Calculated properties

compound, case, theory, remark, result
amorphous SiO2 with 4.1 OH/nm², "reaction O-H* + SiMe2(NMe2)2 → O-SiMe2(NMe2)* + HNMe2 (SiMe2(NMe2)2 = bis(dimethylamino)dimethylsilane), 10 Pa gas pressure, 1.45 nm² cell", transition-state theory on rev-vdW-DF2//r²SCAN+rVV10, this method missed its lab check on sticking probabilities; one patch of a glass that a learned potential made; the slab has a lower form, "log10 of the net rate per site in s⁻¹ at 150 °C, ignoring competing reactions 1.4; log10 of the net rate per site in s⁻¹ at 250 °C, ignoring competing reactions 0.2; log10 of the net rate per site in s⁻¹ at 350 °C, ignoring competing reactions -0.6; log10 of the net rate per site in s⁻¹ at 450 °C, ignoring competing reactions -1.2"
bare W(110) slab, "Mo(CO)6 adsorbed on a full inhibitor layer of pyridine (bound by pyridine → C5H4N* + ½ H2; 4.7 per nm²), less one molecule per cell,, 10 Pa gas pressure, 1.48 nm² cell", transition-state theory on r²SCAN+rVV10, not checked against measurements; with estimated vibrations, "common logarithm of the fraction of sites occupied by the intact molecule at equilibrium at 250 °C, disregarding reactions -4.7"